First-principles data

r2SCAN meta-GGA predicts that Hf6N (P-31m, trigonal) has a reflectance (450 nm) of 52 %, a reflectance (550 nm) of 54 %, a reflectance (633 nm) of 49 % and a reflectance (650 nm) of 50 %.